First-principles data

| Crystal | Symmetry | Case | Functional | Result |
|---|---|---|---|---|
| ordered TiIrSi$_{0.5}$Ge$_{0.5}$ | Pmn2$_{1}$ | - | HSE | volume 14.7 Å³/atom |
| CoGe (100) | Pnma | t$_{film}$ = 13.4 Å | BEEF-vdW | density of states within about 0.2 eV of the Fermi level 0.782 states/eV per atom; spin polarisation near the Fermi level -28.47 %; largest spin moment on one atom 1.242 μB |